Within HSE06+D3, Sn2TeS6 (#162) is found to have a volume of 24.0 Å³/atom.
Within HSE06, Ba2AgPd3Zn4 (#21) is found to have a density of states within about 0.4 eV of the Fermi level of 0.364 states/eV per atom.
The (100) surface of CaRuCoAs2 (I-4m2) (4.0 Å film) was studied in r2SCAN, where its net moment equals 0.21 μB/atom.
Within AM05, a neutral chlorine interstitial in Na3LuCl6 (#148) (30 atoms per supercell, pure elements as reference) (remark: doubtful: it includes the strain energy of another functional's geometry) is found to have a defect formation energy of 0.93 eV.
Cu substituting for Zn (site 1 of 2) in Mg2CdZn2O5 (Imm2) (1 in 10) was studied in HSE06, where its lattice constant a equals 3.317 Å, its lattice constant b equals 3.324 Å, its lattice constant c equals 22.95 Å, its mean distance from the doped site to its 4 nearest neighbours equals 1.978 Å and its change in volume per atom equals -0.097 %.
Within r²SCAN+SOC, Mg2Au (Pnma) is found to have a density of states within about 0.4 eV of the Fermi level of 0.312 states/eV per atom.
Substitutional silicon on the zinc site in kesterite Cu2ZnGeS4 (#82) (1 of 5 replaced) was studied in LDA (remark: doubtful: it includes the strain energy of another functional's geometry), where its substitution energy equals 2.47 eV.
A neutral As vacancy (site 6 of 6) in Ga7As6Sb (Cm) (42-atom cell, from the pure elements) was studied in PBEsol, where its defect formation energy equals 3.10 eV.